Relaxed structures from a DFT study of Mo(PhEt)2 adsorbed on Mo(321) precovered with 0.6 PhEt per nm²

They can include metastable forms and reference structures, such as a clean host or a free molecule. Learned potentials proposed many of the starting structures, and made any amorphous part.

A slab (C24H30Mo100), relaxed in rev-vdW-DF2 with the first 45 atoms held:
154
Lattice="13.6343 0 0 -5.9991 12.2436 0 0 0 27.5" pbc="T T F"
Mo 0 0 6
Mo 2.363 1.36 6
Mo 4.727 2.721 6
Mo 7.09 4.081 6
Mo 9.453 5.442 6
Mo -1.818 6.802 6
Mo 0.545 8.162 6
Mo 2.909 9.523 6
Mo 5.272 10.883 6
Mo 9.271 0.291 6.841
Mo 11.635 1.652 6.841
Mo 0.364 3.012 6.841
Mo 2.727 4.373 6.841
Mo 5.09 5.733 6.841
Mo 7.453 7.093 6.841
Mo -3.818 8.454 6.841
Mo -1.454 9.814 6.841
Mo 0.909 11.175 6.841
Mo 4.908 0.583 7.683
Mo 7.272 1.943 7.683
Mo 9.635 3.304 7.683
Mo -1.636 4.664 7.683
Mo 0.727 6.025 7.683
Mo 3.09 7.385 7.683
Mo 5.454 8.745 7.683
Mo 7.817 10.106 7.683
Mo -3.454 11.466 7.683
Mo 0.545 0.875 8.525
Mo 2.909 2.235 8.525
Mo 5.272 3.595 8.525
Mo 7.635 4.956 8.525
Mo 9.998 6.316 8.525
Mo -1.272 7.677 8.525
Mo 1.091 9.037 8.525
Mo 3.454 10.397 8.525
Mo 5.817 11.758 8.525
Mo 9.817 1.166 9.366
Mo 12.18 2.526 9.366
Mo 0.909 3.887 9.366
Mo 3.272 5.247 9.366
Mo 5.636 6.608 9.366
Mo 7.999 7.968 9.366
Mo -3.272 9.328 9.366
Mo -0.909 10.689 9.366
Mo 1.454 12.049 9.366
Mo 3.094 0.117 10.214
Mo 5.463 1.478 10.221
Mo 7.828 2.835 10.221
Mo 10.188 4.199 10.211
Mo -1.098 5.56 10.216
Mo 1.271 6.913 10.219
Mo 3.633 8.277 10.221
Mo 6 9.628 10.217
Mo -5.274 10.995 10.194
Mo 12.376 0.414 11.031
Mo 4.021 11.294 11.036
Mo 1.101 1.778 11.085
Mo 3.481 3.142 11.081
Mo 5.85 4.495 11.057
Mo 8.2 5.855 11.091
Mo -3.072 7.225 11.081
Mo -0.708 8.587 11.07
Mo 1.658 9.948 11.064
Mo 8.012 0.689 11.872
Mo 10.395 2.045 11.875
Mo -0.881 3.434 11.938
Mo 1.457 4.814 11.897
Mo 3.841 6.127 11.892
Mo 6.178 7.493 11.867
Mo 8.543 8.86 11.894
Mo -2.728 10.212 11.869
Mo -0.374 11.592 11.918
Mo 8.394 3.672 12.742
Mo 4.184 9.172 12.737
Mo 6.542 10.473 12.721
Mo -4.734 11.821 12.696
Mo 3.64 1.022 12.76
Mo 6.038 2.332 12.779
Mo 10.741 5.085 12.788
Mo -0.53 6.432 12.794
Mo 1.815 7.802 12.768
Mo 3.979 4.004 13.448
Mo -2.567 8.105 13.476
Mo -0.208 9.42 13.476
Mo 2.127 10.8 13.469
Mo 4.545 12.217 13.525
Mo 12.948 1.19 13.641
Mo 1.67 2.627 13.567
Mo 6.361 5.346 13.639
Mo 8.722 6.707 13.551
Mo 1.991 5.623 14.24
Mo 6.251 0.182 14.261
Mo 8.618 1.49 14.319
Mo 10.888 3.01 14.283
Mo -0.314 4.236 14.266
Mo 4.28 7.005 14.257
Mo 6.712 8.371 14.258
Mo -4.571 9.756 14.257
Mo -2.207 11.117 14.37
Mo 1.649 0.426 15.1
C 11.775 0.1 15.586
C 7.925 5.765 15.63
H 8.823 5.143 15.691
C 12.864 1.066 15.816
H 6.043 11.299 15.772
C 10.367 0.448 15.863
C 6.664 5.067 15.853
C -1.187 2.473 16.028
H 7.471 3.104 16.022
C 5.495 5.89 16.013
C 8.06 7.163 16.021
H 4.108 2.027 16.112
C 5.594 7.341 16.227
C -1.268 12.161 16.154
C 3.757 1.016 16.325
C 10.06 1.836 16.261
H 5.733 3.187 16.259
H 9.046 7.506 16.348
H 3.787 11.898 16.344
H 5.806 0.169 16.394
H -0.381 3.15 16.389
H 4.611 5.378 16.414
C 6.913 7.923 16.419
H 0.031 0.697 16.507
C 11.119 2.8 16.483
C 6.675 3.707 16.5
C -1.732 10.836 16.529
H -1.039 10.015 16.712
H 4.769 7.832 16.76
C -3.135 10.687 16.76
H 9.151 1.995 16.86
H 7.032 8.808 17.05
H -3.509 9.674 16.953
C 2.596 0.877 17.129
H -2.049 4.804 17.103
C -3.944 11.797 17.218
H 2.086 2.955 17.262
H 9.881 4.375 17.27
C 10.904 3.986 17.394
H -4.821 11.592 17.836
C 2.049 2.053 17.9
C 6.878 3.762 18.019
H 0.987 1.882 18.151
H 7.82 4.268 18.28
H 6.903 2.747 18.448
H 6.058 4.315 18.504
C 11.133 3.61 18.866
H 3.901 2.512 18.958
H -1.473 3.25 19.023
C 2.846 2.299 19.189
H 10.445 2.811 19.18
H 10.972 4.478 19.523
H 2.437 3.156 19.745
H 2.816 1.417 19.846

A slab (C24H30Mo100), relaxed in rev-vdW-DF2 with the first 45 atoms held:
154
Lattice="13.6343 0 0 -5.9991 12.2436 0 0 0 27.5" pbc="T T F"
Mo 0 0 6
Mo 2.363 1.36 6
Mo 4.727 2.721 6
Mo 7.09 4.081 6
Mo 9.453 5.442 6
Mo -1.818 6.802 6
Mo 0.545 8.162 6
Mo 2.909 9.523 6
Mo 5.272 10.883 6
Mo 9.271 0.291 6.841
Mo 11.635 1.652 6.841
Mo 0.364 3.012 6.841
Mo 2.727 4.373 6.841
Mo 5.09 5.733 6.841
Mo 7.453 7.093 6.841
Mo -3.818 8.454 6.841
Mo -1.454 9.814 6.841
Mo 0.909 11.175 6.841
Mo 4.908 0.583 7.683
Mo 7.272 1.943 7.683
Mo 9.635 3.304 7.683
Mo -1.636 4.664 7.683
Mo 0.727 6.025 7.683
Mo 3.09 7.385 7.683
Mo 5.454 8.745 7.683
Mo 7.817 10.106 7.683
Mo -3.454 11.466 7.683
Mo 0.545 0.875 8.525
Mo 2.909 2.235 8.525
Mo 5.272 3.595 8.525
Mo 7.635 4.956 8.525
Mo 9.998 6.316 8.525
Mo -1.272 7.677 8.525
Mo 1.091 9.037 8.525
Mo 3.454 10.397 8.525
Mo 5.817 11.758 8.525
Mo 9.817 1.166 9.366
Mo 12.18 2.526 9.366
Mo 0.909 3.887 9.366
Mo 3.272 5.247 9.366
Mo 5.636 6.608 9.366
Mo 7.999 7.968 9.366
Mo -3.272 9.328 9.366
Mo -0.909 10.689 9.366
Mo 1.454 12.049 9.366
Mo 3.093 0.113 10.216
Mo 5.462 1.473 10.216
Mo 7.83 2.827 10.217
Mo 10.189 4.203 10.209
Mo -1.099 5.561 10.219
Mo 1.268 6.917 10.223
Mo 3.637 8.274 10.223
Mo 5.999 9.636 10.212
Mo -5.272 10.994 10.2
Mo 12.377 0.418 11.031
Mo 5.844 4.485 11.024
Mo 8.212 5.847 11.041
Mo 4.024 11.291 11.032
Mo 1.102 1.774 11.088
Mo 3.479 3.137 11.074
Mo -3.077 7.229 11.101
Mo -0.709 8.589 11.08
Mo 1.657 9.948 11.066
Mo 8.016 0.686 11.862
Mo 10.398 2.043 11.875
Mo -0.877 3.435 11.94
Mo 1.462 4.822 11.896
Mo 3.823 6.123 11.876
Mo 6.192 7.473 11.867
Mo 8.541 8.851 11.915
Mo -2.73 10.226 11.895
Mo -0.382 11.594 11.928
Mo 8.408 3.677 12.726
Mo 6.542 10.481 12.717
Mo -4.737 11.82 12.708
Mo 3.644 1.024 12.761
Mo 6.051 2.349 12.775
Mo 10.734 5.099 12.794
Mo -0.53 6.434 12.806
Mo 1.827 7.802 12.781
Mo 4.189 9.137 12.752
Mo 3.988 4.017 13.447
Mo 6.367 5.391 13.514
Mo -2.547 8.123 13.495
Mo -0.211 9.429 13.481
Mo 2.134 10.809 13.456
Mo 4.552 12.215 13.527
Mo 12.954 1.183 13.647
Mo 1.672 2.632 13.558
Mo 8.704 6.642 13.648
Mo 2.027 5.625 14.243
Mo 6.276 0.215 14.259
Mo 8.625 1.482 14.314
Mo 10.885 3.033 14.277
Mo -0.312 4.234 14.264
Mo 4.365 6.917 14.293
Mo 6.682 8.439 14.261
Mo -4.574 9.685 14.268
Mo -2.232 11.182 14.434
Mo 1.711 0.456 15.122
C 11.763 0.165 15.572
C 7.531 5.556 15.633
C 10.341 0.492 15.844
C 12.839 1.135 15.831
H 7.818 4.515 15.804
C 6.097 5.866 15.824
H 6.036 11.371 15.76
H 4.243 2.172 15.946
C 8.553 6.556 15.867
C 4.791 0.057 16.135
C -1.227 2.537 16.052
C 8.129 7.925 16.14
C 10.022 1.878 16.247
H 9.541 6.241 16.212
C 5.749 7.26 16.2
C 3.859 1.194 16.25
H 5.529 5.068 16.315
H 3.784 11.936 16.345
H 5.877 0.299 16.353
H -0.434 3.223 16.426
H 0.01 0.764 16.514
C 11.069 2.845 16.49
C 6.777 8.229 16.502
H 8.906 8.61 16.52
C -1.698 11.019 16.613
H 4.793 7.417 16.733
H 9.091 2.039 16.817
H -1.021 10.186 16.805
H 2.221 3.248 16.999
C -3.069 10.943 16.985
C 2.7 1.159 17.063
H -2.193 4.882 17.071
H 5.449 9.776 17.185
H 7.162 10.236 17.156
H 9.764 4.353 17.282
H -3.458 9.965 17.276
C -3.841 12.1 17.328
C 10.813 4.031 17.388
C 6.47 9.408 17.392
C 2.176 2.412 17.72
H 1.114 2.278 17.989
H -4.712 11.982 17.979
H 4.037 2.95 18.723
C 11.101 3.691 18.858
C 6.597 9.041 18.878
C 2.982 2.769 18.978
H -1.48 3.401 18.994
H 5.904 8.229 19.144
H 7.617 8.701 19.111
H 10.475 2.853 19.198
H 2.584 3.68 19.451
H 10.899 4.556 19.507
H 6.368 9.908 19.515
H 2.947 1.954 19.716

A slab (C24H30Mo100), relaxed in rev-vdW-DF2 with the first 45 atoms held:
154
Lattice="13.6343 0 0 -5.9991 12.2436 0 0 0 27.5" pbc="T T F"
Mo 0 0 6
Mo 2.363 1.36 6
Mo 4.727 2.721 6
Mo 7.09 4.081 6
Mo 9.453 5.442 6
Mo -1.818 6.802 6
Mo 0.545 8.162 6
Mo 2.909 9.523 6
Mo 5.272 10.883 6
Mo 9.271 0.291 6.841
Mo 11.635 1.652 6.841
Mo 0.364 3.012 6.841
Mo 2.727 4.373 6.841
Mo 5.09 5.733 6.841
Mo 7.453 7.093 6.841
Mo -3.818 8.454 6.841
Mo -1.454 9.814 6.841
Mo 0.909 11.175 6.841
Mo 4.908 0.583 7.683
Mo 7.272 1.943 7.683
Mo 9.635 3.304 7.683
Mo -1.636 4.664 7.683
Mo 0.727 6.025 7.683
Mo 3.09 7.385 7.683
Mo 5.454 8.745 7.683
Mo 7.817 10.106 7.683
Mo -3.454 11.466 7.683
Mo 0.545 0.875 8.525
Mo 2.909 2.235 8.525
Mo 5.272 3.595 8.525
Mo 7.635 4.956 8.525
Mo 9.998 6.316 8.525
Mo -1.272 7.677 8.525
Mo 1.091 9.037 8.525
Mo 3.454 10.397 8.525
Mo 5.817 11.758 8.525
Mo 9.817 1.166 9.366
Mo 12.18 2.526 9.366
Mo 0.909 3.887 9.366
Mo 3.272 5.247 9.366
Mo 5.636 6.608 9.366
Mo 7.999 7.968 9.366
Mo -3.272 9.328 9.366
Mo -0.909 10.689 9.366
Mo 1.454 12.049 9.366
Mo 3.093 0.116 10.217
Mo 5.463 1.476 10.217
Mo 7.832 2.834 10.218
Mo 10.19 4.201 10.209
Mo -1.099 5.562 10.214
Mo 1.27 6.916 10.22
Mo 3.632 8.277 10.222
Mo 6 9.628 10.22
Mo -5.273 10.994 10.197
Mo 12.379 0.413 11.032
Mo 5.851 4.495 11.048
Mo 4.023 11.29 11.036
Mo 1.102 1.777 11.087
Mo 3.479 3.142 11.075
Mo 8.205 5.857 11.084
Mo -3.072 7.23 11.082
Mo -0.71 8.59 11.075
Mo 1.659 9.949 11.065
Mo 8.016 0.685 11.864
Mo 10.4 2.04 11.874
Mo -0.879 3.432 11.936
Mo 1.452 4.824 11.891
Mo 3.836 6.127 11.888
Mo 6.178 7.489 11.87
Mo 8.541 8.862 11.9
Mo -2.729 10.223 11.886
Mo -0.38 11.59 11.925
Mo 8.404 3.663 12.732
Mo 4.189 9.161 12.747
Mo 6.543 10.469 12.726
Mo -4.736 11.822 12.709
Mo 3.644 1.023 12.761
Mo 6.046 2.332 12.773
Mo 10.745 5.085 12.781
Mo -0.533 6.436 12.797
Mo 1.811 7.808 12.774
Mo 3.975 4.003 13.432
Mo 8.711 6.694 13.544
Mo -2.566 8.121 13.482
Mo -0.211 9.433 13.48
Mo 2.13 10.805 13.468
Mo 4.552 12.215 13.524
Mo 1.667 2.635 13.559
Mo 6.36 5.325 13.594
Mo 12.957 1.181 13.651
Mo 1.986 5.631 14.236
Mo 6.278 0.207 14.261
Mo 8.628 1.486 14.317
Mo 10.892 3.015 14.282
Mo -0.316 4.236 14.264
Mo 4.282 6.995 14.256
Mo 6.723 8.346 14.269
Mo -4.578 9.742 14.252
Mo -2.231 11.186 14.429
Mo 1.709 0.487 15.137
C 11.769 0.117 15.589
C 7.942 5.667 15.633
H 8.834 5.035 15.655
C 12.851 1.088 15.829
H 4.284 2.212 15.846
C 6.678 4.981 15.8
H 6.038 11.319 15.786
C 10.353 0.46 15.852
C -1.208 2.492 16.042
H 6.67 3.911 16.019
C 5.508 5.769 16.008
C 4.781 0.094 16.113
C 8.094 7.05 16.059
C 3.877 1.258 16.198
H 10.232 6.862 16.22
C 5.603 7.221 16.215
H 5.872 0.316 16.339
C 10.038 1.848 16.251
H 3.781 11.907 16.339
H -0.41 3.175 16.408
H 4.615 5.25 16.372
C 6.927 7.806 16.41
H -3.975 8.514 16.38
H 0.023 0.717 16.513
C 11.092 2.811 16.489
C -1.743 11.083 16.628
C 9.422 7.466 16.662
H 9.111 2.013 16.827
H 4.787 7.702 16.772
H 2.291 3.383 16.871
H -1.086 10.241 16.851
C 2.734 1.294 17.03
C -3.107 11.071 17.041
H -2.154 4.84 17.091
H 7.028 8.673 17.069
H 9.812 4.305 17.349
C 2.171 0.017 17.365
C 10.864 3.982 17.415
H -3.537 10.124 17.369
C 2.252 2.586 17.637
H 1.195 2.487 17.938
H -4.69 12.19 18.032
C 9.446 7.341 18.192
H 9.184 6.318 18.502
H 4.149 3.138 18.564
H -3.185 7.571 18.584
H 8.728 8.027 18.666
C 3.096 2.993 18.854
C 11.2 3.62 18.869
H -1.376 3.334 18.967
H 10.589 2.773 19.214
H 2.729 3.935 19.288
H 11.016 4.473 19.539
H 3.065 2.219 19.635

A slab (C24H30Mo100), relaxed in rev-vdW-DF2 with the first 45 atoms held:
154
Lattice="13.6343 0 0 -5.9991 12.2436 0 0 0 27.5" pbc="T T F"
Mo 0 0 6
Mo 2.363 1.36 6
Mo 4.727 2.721 6
Mo 7.09 4.081 6
Mo 9.453 5.442 6
Mo -1.818 6.802 6
Mo 0.545 8.162 6
Mo 2.909 9.523 6
Mo 5.272 10.883 6
Mo 9.271 0.291 6.841
Mo 11.635 1.652 6.841
Mo 0.364 3.012 6.841
Mo 2.727 4.373 6.841
Mo 5.09 5.733 6.841
Mo 7.453 7.093 6.841
Mo -3.818 8.454 6.841
Mo -1.454 9.814 6.841
Mo 0.909 11.175 6.841
Mo 4.908 0.583 7.683
Mo 7.272 1.943 7.683
Mo 9.635 3.304 7.683
Mo -1.636 4.664 7.683
Mo 0.727 6.025 7.683
Mo 3.09 7.385 7.683
Mo 5.454 8.745 7.683
Mo 7.817 10.106 7.683
Mo -3.454 11.466 7.683
Mo 0.545 0.875 8.525
Mo 2.909 2.235 8.525
Mo 5.272 3.595 8.525
Mo 7.635 4.956 8.525
Mo 9.998 6.316 8.525
Mo -1.272 7.677 8.525
Mo 1.091 9.037 8.525
Mo 3.454 10.397 8.525
Mo 5.817 11.758 8.525
Mo 9.817 1.166 9.366
Mo 12.18 2.526 9.366
Mo 0.909 3.887 9.366
Mo 3.272 5.247 9.366
Mo 5.636 6.608 9.366
Mo 7.999 7.968 9.366
Mo -3.272 9.328 9.366
Mo -0.909 10.689 9.366
Mo 1.454 12.049 9.366
Mo 3.094 0.114 10.214
Mo 5.462 1.476 10.215
Mo 7.83 2.829 10.217
Mo 10.188 4.204 10.214
Mo -1.1 5.559 10.223
Mo 1.268 6.916 10.225
Mo 3.634 8.272 10.221
Mo 5.998 9.637 10.205
Mo -5.271 10.994 10.201
Mo 12.38 0.425 11.033
Mo 5.848 4.486 11.039
Mo 8.213 5.843 11.042
Mo 4.021 11.294 11.024
Mo 1.102 1.777 11.09
Mo 3.481 3.137 11.074
Mo -3.077 7.229 11.104
Mo -0.71 8.587 11.081
Mo 1.652 9.951 11.063
Mo 8.016 0.692 11.857
Mo 10.394 2.052 11.876
Mo -0.88 3.438 11.947
Mo 1.462 4.816 11.901
Mo 3.825 6.118 11.879
Mo 6.189 7.464 11.855
Mo 8.538 8.847 11.909
Mo -2.728 10.225 11.896
Mo -0.382 11.597 11.925
Mo 8.412 3.687 12.748
Mo 4.167 9.137 12.73
Mo 6.535 10.488 12.702
Mo -4.732 11.818 12.703
Mo 3.652 1.025 12.761
Mo 6.056 2.357 12.781
Mo 10.732 5.097 12.809
Mo -0.534 6.43 12.807
Mo 1.818 7.8 12.778
Mo 3.989 4.014 13.45
Mo -2.548 8.132 13.503
Mo -0.208 9.425 13.479
Mo 2.129 10.811 13.453
Mo 4.548 12.208 13.498
Mo 1.672 2.617 13.561
Mo 6.385 5.411 13.557
Mo 8.706 6.664 13.638
Mo 12.949 1.185 13.653
Mo 2.021 5.616 14.242
Mo 6.634 8.49 14.22
Mo 6.285 0.215 14.255
Mo 8.625 1.502 14.312
Mo 10.9 2.994 14.313
Mo -0.316 4.227 14.271
Mo 4.357 6.909 14.283
Mo -4.599 9.699 14.257
Mo -2.226 11.184 14.434
Mo 1.729 0.426 15.131
C 5.775 12.238 15.558
C 7.6 5.836 15.682
H 6.035 11.187 15.699
C 10.369 0.336 15.829
C 12.875 0.939 15.81
H 4.237 2.156 15.929
H 7.971 4.839 15.941
C 6.128 6.02 15.856
C 8.541 6.933 15.888
C 12.465 2.341 16.031
C 4.82 0.051 16.125
C 7.968 8.281 16.093
C 3.868 1.173 16.238
C 10.06 1.722 16.232
C 5.665 7.376 16.224
H 5.904 0.313 16.338
H 10.289 5.742 16.279
H -3.057 7.471 16.342
H 3.778 11.778 16.284
H -0.371 3.009 16.413
H 5.632 5.186 16.366
H 0.043 0.547 16.488
C 11.134 2.662 16.496
C 6.592 8.436 16.471
H 8.662 9.048 16.491
C 9.847 6.686 16.625
C -1.645 11.009 16.614
H 4.674 7.475 16.702
H 9.153 1.879 16.84
H -0.954 10.185 16.789
H 6.244 9.367 16.926
H 2.225 3.211 17.013
C -3.004 10.912 17.012
C 2.718 1.125 17.066
H -3.37 9.928 17.311
C -3.797 12.058 17.346
H -1.989 4.526 17.436
C 10.97 3.67 17.603
H 9.942 4.064 17.597
C 2.187 2.371 17.73
H 1.127 2.228 18.002
H -4.659 11.931 18.005
C 9.653 6.699 18.148
H 8.926 5.934 18.464
H 9.27 7.673 18.491
H 4.047 2.912 18.734
H -3.031 6.508 18.671
C 2.993 2.726 18.988
H 12.305 2.673 19.019
C 11.268 3.04 18.973
H 10.599 2.188 19.168
H 2.591 3.632 19.466
H 2.962 1.907 19.723
H 11.131 3.776 19.78

A slab (C24H30Mo100), relaxed in rev-vdW-DF2 with the first 45 atoms held:
154
Lattice="13.6343 0 0 -5.9991 12.2436 0 0 0 35" pbc="T T F"
Mo 0 0 6
Mo 2.363 1.36 6
Mo 4.727 2.721 6
Mo 7.09 4.081 6
Mo 9.453 5.442 6
Mo -1.818 6.802 6
Mo 0.545 8.162 6
Mo 2.909 9.523 6
Mo 5.272 10.883 6
Mo 9.271 0.291 6.841
Mo 11.635 1.652 6.841
Mo 0.364 3.012 6.841
Mo 2.727 4.373 6.841
Mo 5.09 5.733 6.841
Mo 7.453 7.093 6.841
Mo -3.818 8.454 6.841
Mo -1.454 9.814 6.841
Mo 0.909 11.175 6.841
Mo 4.908 0.583 7.683
Mo 7.272 1.943 7.683
Mo 9.635 3.304 7.683
Mo -1.636 4.664 7.683
Mo 0.727 6.025 7.683
Mo 3.09 7.385 7.683
Mo 5.454 8.745 7.683
Mo 7.817 10.106 7.683
Mo -3.454 11.466 7.683
Mo 0.545 0.875 8.525
Mo 2.909 2.235 8.525
Mo 5.272 3.595 8.525
Mo 7.635 4.956 8.525
Mo 9.998 6.316 8.525
Mo -1.272 7.677 8.525
Mo 1.091 9.037 8.525
Mo 3.454 10.397 8.525
Mo 5.817 11.758 8.525
Mo 9.817 1.166 9.366
Mo 12.18 2.526 9.366
Mo 0.909 3.887 9.366
Mo 3.272 5.247 9.366
Mo 5.636 6.608 9.366
Mo 7.999 7.968 9.366
Mo -3.272 9.328 9.366
Mo -0.909 10.689 9.366
Mo 1.454 12.049 9.366
Mo 3.101 0.113 10.22
Mo 5.464 1.473 10.224
Mo 7.822 2.841 10.215
Mo 10.183 4.197 10.218
Mo -1.085 5.558 10.216
Mo 1.284 6.911 10.213
Mo 3.649 8.279 10.205
Mo 6.011 9.635 10.218
Mo -5.262 10.997 10.218
Mo 3.48 3.128 11.044
Mo 5.837 4.491 11.045
Mo 12.395 0.421 11.073
Mo 1.124 1.778 11.075
Mo 8.19 5.858 11.091
Mo -3.064 7.218 11.069
Mo -0.699 8.577 11.069
Mo 1.675 9.94 11.069
Mo 4.037 11.305 11.071
Mo 8.03 0.714 11.906
Mo 10.388 2.074 11.909
Mo -0.894 3.436 11.907
Mo 1.461 4.769 11.885
Mo 3.836 6.125 11.872
Mo 6.195 7.507 11.935
Mo 8.572 8.878 11.912
Mo -2.698 10.236 11.909
Mo -0.335 11.584 11.905
Mo 6.014 2.338 12.746
Mo 3.652 1.008 12.766
Mo 8.349 3.718 12.784
Mo 10.733 5.068 12.776
Mo -0.514 6.418 12.774
Mo 1.837 7.771 12.756
Mo 4.195 9.166 12.779
Mo 6.572 10.501 12.798
Mo -4.709 11.868 12.781
Mo 12.874 1.238 13.483
Mo 1.594 2.621 13.46
Mo 3.999 4.062 13.54
Mo 8.731 6.706 13.486
Mo -2.564 8.037 13.489
Mo -0.208 9.386 13.482
Mo 2.158 10.758 13.493
Mo 4.523 12.124 13.484
Mo 6.347 5.288 13.631
Mo 6.198 0.147 14.21
Mo 8.553 1.519 14.221
Mo 10.9 2.876 14.224
Mo -0.35 4.255 14.238
Mo -4.513 9.701 14.239
Mo -2.166 11.051 14.223
Mo 2.003 5.557 14.304
Mo 4.298 7.128 14.256
Mo 6.772 8.322 14.259
C 5.19 4.343 15.656
C 3.744 4.629 15.845
H 5.499 3.318 15.877
C 6.189 5.371 15.873
C 5.741 6.746 16.127
C 3.378 6.022 16.21
H 7.168 5.067 16.256
H 3.201 3.829 16.36
C 4.379 7.023 16.49
H 6.509 7.449 16.514
H 2.41 6.178 16.719
H 4.669 9.104 16.944
H 2.987 8.579 16.994
C 4.014 8.273 17.257
C 4.133 8.054 18.772
H 3.469 7.243 19.11
H 5.163 7.783 19.05
H 3.863 8.966 19.325
H 5.313 5.652 20.763
C 5.479 5.769 21.85
H 6.859 8.119 21.927
H 6.573 5.771 21.989
C 5.811 8.261 22.206
H 5.36 3.641 22.259
C 4.951 7.124 22.259
H 3.799 4.464 22.375
C 5.333 9.564 22.508
H 6.012 10.418 22.466
C 4.873 4.572 22.581
C 3.592 7.329 22.63
H 2.911 6.479 22.694
C 3.107 8.63 22.942
C 3.976 9.751 22.88
H 3.607 10.748 23.128
H 2.065 8.762 23.241
H 5.001 4.673 23.669
H 8.294 9.071 23.659
Mo 4.887 8.209 24.295
H -3.769 8.708 24.418
C 8.806 8.92 24.62
H 8.327 6.826 24.848
H 8.764 9.868 25.176
C 8.171 7.769 25.397
H 6.315 5.768 25.485
C 5.871 6.737 25.726
C 6.693 7.904 25.684
H 6.685 10.074 25.935
C 6.09 9.16 25.981
H 3.878 5.914 26.065
C 4.491 6.818 26.056
C 3.904 8.078 26.344
C 4.706 9.251 26.302
H 8.697 7.649 26.363
H 4.257 10.227 26.498
H 2.839 8.149 26.575
